Calculated properties

r²SCAN predicts that Ga2Ge7 (P-3m1, trigonal) has a V/N of 22.1 Å3/atom. r2SCAN+rVV10 predicts that ScCr2As2 (Cmcm) has a maximum on-site magnetic moment of 3.29 μ_B, a μ_0M of 0.02 T, a modulus of the electron spin polarization P(E_F) of 39 % and an energy advantage of parallel spin alignment over the best alternative arrangement of -262 meV per magnetic atom. r²SCAN gives Li3Be2PO4F4 (P-4, tetragonal) a V/N of 10.1 Å3/atom. r2SCAN+rVV10 predicts that Ti5Te6 (C2/m, monoclinic) (remark: the magnetic order is undecided) has a maximum on-site magnetic moment of 1.19 μ_B, a μ_0M of 0.03 T, a modulus of the electron spin polarization P(E_F) of 24 % and an energy advantage of parallel spin alignment over the best alternative arrangement of -29 meV per magnetic atom. r2SCAN+rVV10 gives Ti3PtP2 (Imm2) a V/N of 14.4 Å3/atom. r2SCAN+U+rVV10 gives ThCl4 (P21/c) (no spin) a heat of formation of -2.48 eV/atom. In experiments on ThCl4 (I41/amd), the formation enthalpy is -1186.2 kJ/mol (298 K). r2SCAN+rVV10 predicts that In2BaSb2 (R-3m, rhombohedral) has a net spin moment of 0.00 μ_B/atom. r²SCAN predicts that NiCrV2 (P4_2/mmc, tetragonal) has a shear modulus μ of 112 GPa and a modulus of elasticity in tension of 279 GPa. r²SCAN gives CoSn2Si2 (P-4m2) a net spin moment of 0.00 μ_B/atom. AFQMC on cohesion (against r2SCAN+rVV10) gives BeCu2SiTe4 (I-42m, tetragonal) an auxiliary-field quantum Monte Carlo correction to the cohesive energy of -0.18 eV/atom. r2SCAN+rVV10 gives Sn3Se5 (P2_1/m, monoclinic) a heat of formation of -0.44 eV/atom. r²SCAN gives the (130) facet of HfCuKS3 (Cmcm, orthorhombic) a surface energy γ of 0.43 J/m^2. r2SCAN+U gives CuAgF3 (P-1, triclinic) a maximum on-site magnetic moment of 0.79 μ_B, a μ_0M of 0.00 T and an energy advantage of parallel spin alignment over the best alternative arrangement of -17 meV per magnetic atom. r2SCAN+U gives Ge2MoO6 (I4_1md, tetragonal) a heat of formation of -1.92 eV/atom. r2SCAN+U gives MoTiNiO6 (P-1, triclinic) a maximum on-site magnetic moment of 1.68 μ_B, a μ_0M of 0.00 T and an energy advantage of parallel spin alignment over the best alternative arrangement of -2 meV per magnetic atom. GGA-PBEsol predicts that ScTiFe2 (Cmcm) (remark: the magnetic order is undecided) has a maximum on-site magnetic moment of 0.25 μ_B, a μ_0M of 0.07 T, a modulus of the electron spin polarization P(E_F) of 45 % and an energy advantage of parallel spin alignment over the best alternative arrangement of 2 meV per magnetic atom. r2SCAN+rVV10 gives PNO5 (P2_1, monoclinic) a V/N of 12.4 Å3/atom. r2SCAN+rVV10 predicts that HgLiNaGe (P-1, triclinic) has a V/N of 24.3 Å3/atom. r²SCAN predicts that FeF4 (P21212) has a maximum on-site magnetic moment of 2.99 μ_B, a μ_0M of 0.00 T and an energy advantage of parallel spin alignment over the best alternative arrangement of -12 meV per magnetic atom. r²SCAN predicts that ordered Co2Ge0.5Si0.5 (P3m1, trigonal) has a maximum on-site magnetic moment of 1.61 μ_B, a μ_0M of 0.80 T, a modulus of the electron spin polarization P(E_F) of 30 % and an energy advantage of parallel spin alignment over the best alternative arrangement of 49 meV per magnetic atom. the relaxation of a second structure type (r2SCAN) gives zinc-blende MnTe an E_g(rock salt) − E_g(starting phase) at the DFT level of -1.42 eV and a volume change on transformation to the rock-salt structure of -21.2 %. HSE06 gives B4CN4 (Cm, monoclinic) a theoretical minimum direct band gap of 2.48 eV. r²SCAN predicts that HgAu2In4Te8 (P-42m) has a shear modulus μ of 10 GPa and a modulus of elasticity in tension of 26 GPa. r2SCAN+U gives TcMnO3 (R3c, rhombohedral) a ρ of 6.03 g/cm³ and an energy relative to the most stable decomposition products of 3 meV atom⁻¹.